DFT results

B2 CoFe / r²SCAN+rVV10 / median-to-maximum ratio of the plasma frequencies along the three principal axes 1 / planar-surface α_s 38 % / daylight transmittance at a film thickness of 10 nm 26 % / −Re(ε)/Im(ε) at a wavelength of 633 nm 0.03 / reflectance (633 nm) 53 % / reflectance contrast between polarisations at 633 nm 0 points